Calculated properties

According to mBJ, In at the Pb position in matlockite (PbFCl) (doped with 25% indium and biaxially strained by -1.5% in the (001) plane) has a total magnetic moment per cell of 1 μ_B and a maximum atom-resolved spin moment of 0.619 μ_B.
According to r2SCAN meta-GGA, Pb substituting for Ga in a sheet of AlGaTe2 (20% Pb) has a total magnetic moment per cell of 1 μ_B and a maximum atom-resolved spin moment of 0.109 μ_B.
At the GGA-PBE level, N at the O position (site 6 of 6) in HfWO5 [No. 25] (doped with 10% nitrogen) shows a total magnetic moment per cell of 1.06 μ_B and a maximum atom-resolved spin moment of 0.310 μ_B.
According to GGA-PBEsol, N at the S position in SrCu2S2 [No. 139] (1 of 10 replaced) (remark: doubtful) has a total magnetic moment per cell of 0.303 μ_B and a maximum atom-resolved spin moment of 0.057 μ_B.
At the GGA-PBEsol level, N at the O position (site 4 of 8) in ordered Ta1.5Nb0.5O5 [No. 8] (doped with 10% nitrogen) shows a total magnetic moment per cell of 0.918 μ_B and a maximum atom-resolved spin moment of 0.224 μ_B.
According to GGA-PBE, Si4O7N [No. 1] (two solute atoms near each other) has a total magnetic moment per cell of 2 μ_B, a maximum atom-resolved spin moment of 0.573 μ_B and a defect–defect interaction energy (negative if attractive) of -0.271 eV.
At the DFT-LDA level, a neutral Al vacancy (site 3 of 6) in InAl6P7 [No. 8] (supercell of 42 atoms) (remark: doubtful) shows a total magnetic moment per cell of 0.153 μ_B and a maximum atom-resolved spin moment of 0.014 μ_B.
According to WC, S at the F position in lithium fluoride (1 of 27 replaced) has a total magnetic moment per cell of 1 μ_B and a maximum atom-resolved spin moment of 0.444 μ_B.
At the GGA-PBE level, As substituting for Si (site 3 of 3) in Ge3Si [P3m1] (1 in 9) (remark: doubtful) shows a total magnetic moment per cell of 0.353 μ_B and a maximum atom-resolved spin moment of 0.024 μ_B.
At the r2SCAN meta-GGA level, a neutral O vacancy (6-fold site) in Sr2ZnMoO6 [No. 87] (supercell of 30 atoms) shows a total magnetic moment per cell of 2 μ_B.
According to r2SCAN+D3(BJ)-ATM, a neutral Ga vacancy in Ga2Al2GeO8 [No. 12] (supercell of 26 atoms) has a total magnetic moment per cell of 3 μ_B and a maximum atom-resolved spin moment of 0.716 μ_B.
According to DFT-LDA, N substituting for O (next to 2 Ge and 1 Si) in GeSiO4 [Cmmm] (1 in 16) has a total magnetic moment per cell of 1 μ_B and a maximum atom-resolved spin moment of 0.721 μ_B.
According to WC, P at the O position in α-lithium aluminum oxide [No. 166] (-0.75% biaxial strain in the (0001) plane (cubic {111}), 1 in 14 substituted) has a total magnetic moment per cell of 1 μ_B and a maximum atom-resolved spin moment of 0.261 μ_B.
According to r2SCAN meta-GGA, a neutral Sb vacancy (next to 1 Al and 3 In) in ordered In0.5Al0.5Sb [No. 156] (supercell of 36 atoms) (remark: doubtful) has a total magnetic moment per cell of 0.249 μ_B and a maximum atom-resolved spin moment of 0.020 μ_B.
According to DFT-LDA, P at the S position (next to 3 W) in ordered W0.5Mo0.5STe [No. 156] (doped with 25% phosphorus) (remark: doubtful) has a total magnetic moment per cell of 0.427 μ_B and a maximum atom-resolved spin moment of 0.169 μ_B.
According to GGA-PBE, Ga at the Ge position (site 1 of 2) in SnGeSiN4 [No. 6] (1 of 4 replaced) (remark: doubtful: the moment doesn't fit the electron count, so bands are partly filled on this k-mesh) has a total magnetic moment per cell of 0.676 μ_B and a maximum atom-resolved spin moment of 0.218 μ_B.
At the r2SCAN+D3(BJ) level, neutral interstitial Ga in InGaAl4N6 [No. 8] (supercell of 24 atoms) shows a total magnetic moment per cell of 1 μ_B and a maximum atom-resolved spin moment of 0.152 μ_B.
According to r2SCAN meta-GGA, a neutral In antisite on the P site (next to 4 In) in ordered In0.5Al0.5P0.5As0.5 [No. 156] (supercell of 36 atoms) (remark: doubtful: the moment doesn't fit the electron count, so bands are partly filled on this k-mesh) has a total magnetic moment per cell of 0.667 μ_B and a maximum atom-resolved spin moment of 0.108 μ_B.
At the GGA-PBE level, a neutral Al antisite on the As site (site 3 of 7) in Ga4Al3As7 [No. 8] (supercell of 42 atoms) (remark: doubtful: the moment doesn't fit the electron count, so bands are partly filled on this k-mesh) shows a total magnetic moment per cell of 0.685 μ_B and a maximum atom-resolved spin moment of 0.055 μ_B.
According to WC, Zn at the Al position in AlBN2 [No. 156] (1 of 9 replaced) (remark: doubtful: the moment doesn't fit the electron count, so bands are partly filled on this k-mesh) has a total magnetic moment per cell of 0.765 μ_B and a maximum atom-resolved spin moment of 0.081 μ_B.
According to HSE06 hybrid DFT, Nb substituting for W in a sheet of WSe2 (11.1% Nb) (remark: doubtful: a missing or small moment may come from starting with too little spin, or none) has a total magnetic moment per cell of 0.000 μ_B and a maximum atom-resolved spin moment of 0.000 μ_B.
According to GGA-PBEsol, a neutral O vacancy (site 4 of 4) in PbCaTi2O6 [No. 25] (supercell of 30 atoms) (remark: doubtful) has a total magnetic moment per cell of 0.256 μ_B and a maximum atom-resolved spin moment of 0.050 μ_B.
At the r2SCAN meta-GGA level, Si at the B position in lithium orthothioborate [No. 62] (1 of 4 replaced) shows a total magnetic moment per cell of 1 μ_B and a maximum atom-resolved spin moment of 0.194 μ_B.
According to PW91, Nb at the Ti position (site 5 of 6) in Ti3N2O3 [No. 8] (doped with 16.7% niobium) (remark: doubtful) has a total magnetic moment per cell of 0.006 μ_B and a maximum atom-resolved spin moment of 0.002 μ_B.
At the LDA+U level, Sc at the Ca position (site 1 of 2) in Ca3MnO4 [No. 12] (+0.5% biaxial strain in the (010) plane (cubic {110}), 16.7% Sc substitution) (remark: doubtful: the moment doesn't fit the electron count, so bands are partly filled on this k-mesh) shows a total magnetic moment per cell of 9.147 μ_B and a maximum atom-resolved spin moment of 4.401 μ_B.
According to GGA-PBEsol, S at the N position (next to 1 Ga and 3 In) in ordered In0.5Ga0.5N [No. 160] (doped with 25% sulfur) (remark: doubtful: the moment doesn't fit the electron count, so bands are partly filled on this k-mesh) has a total magnetic moment per cell of 0.570 μ_B and a maximum atom-resolved spin moment of 0.118 μ_B.
At the DFT-LDA level, a neutral P vacancy in chalcopyrite magnesium silicon phosphide [No. 122] (supercell of 32 atoms) (remark: doubtful: the moment doesn't fit the electron count, so bands are partly filled on this k-mesh) shows a total magnetic moment per cell of 0.899 μ_B and a maximum atom-resolved spin moment of 0.081 μ_B.
At the r2SCAN meta-GGA level, Zn at the In position in a sheet of ordered In0.5Ga0.5Se (1 of 8 replaced) shows a total magnetic moment per cell of 1 μ_B and a maximum atom-resolved spin moment of 0.080 μ_B.
According to DFT-LDA, a neutral La vacancy in KLaC4 [No. 5] (supercell of 24 atoms) has a total magnetic moment per cell of 0.973 μ_B and a maximum atom-resolved spin moment of 0.065 μ_B.
At the DFT-LDA level, La at the Ba position in BaSrCuO2Br [No. 160] (1 of 4 replaced) (remark: doubtful: the moment doesn't fit the electron count, so bands are partly filled on this k-mesh) shows a total magnetic moment per cell of 0.778 μ_B and a maximum atom-resolved spin moment of 0.017 μ_B.
At the GGA-PBEsol level, Sb at the S position in a sheet of hafnium disulphide (doped with 12.5% antimony) (remark: doubtful) shows a total magnetic moment per cell of 0.117 μ_B and a maximum atom-resolved spin moment of 0.028 μ_B.
At the GGA-PBE level, vanadium at the Cr position in a sheet of GeCrTe3 (doped with 25% vanadium) shows a total magnetic moment per cell of 11 μ_B and a maximum atom-resolved spin moment of 3.076 μ_B.